Simulation summary

1. monoclinic indium gallium zinc oxide (InGaZnO4) [P2/m, no. 10], nitrogen-for-oxygen substitution (NO), Ga and Zn ordered in rows, charge -1, on the O site with 2 Ga at 1.90 Å and 2 Zn at 1.99 to 2.34 Å, atom: Zn with 1 N at 1.93 Å and 4 O at 2.00 to 2.48 Å, 1.9 Å from the defect: r²SCAN Bader charge of Zn (ground state) 1.26 e, change in the Bader charge of Zn (from the perfect crystal) -0.07 e